First-principles data

- C (carbon) [Fd-3m], (V_C–V_C) defect complex, charge -1, spin 1/2, about Cs symmetry, nucleus: C with 3 C at 1.50 to 1.51 Å, 3.05 Å from the atom with the most spin: HSE06 hybrid DFT (remark: may be spin-contaminated) isotropic ¹³C hyperfine coupling constant 152 MHz, axial component b of the carbon-13 hyperfine tensor (A∥ = a + 2b) 42.5 MHz, atomic spin population (Voronoi partitioning) 0.423 electrons, l = 0 projected spin population in the atom's PAW sphere 0.029 electrons, net p-electron spin within the atom's projector augmented-wave sphere 0.241 electrons
- beta-silicon carbide, (V_C–Al_Si) defect complex, 3C polytype, charge 0, spin 1/2, about Cs symmetry, nucleus: C with 4 Si at 1.88 to 1.90 Å, 1.9 Å from the atom with the most spin: HSE06 hybrid DFT isotropic ¹³C hyperfine coupling constant 12.7 MHz, axial component b of the carbon-13 hyperfine tensor (A∥ = a + 2b) 2.33 MHz, atomic spin population (Voronoi partitioning) 0.023 electrons, l = 0 projected spin population in the atom's PAW sphere 0.002 electrons, net p-electron spin within the atom's projector augmented-wave sphere 0.009 electrons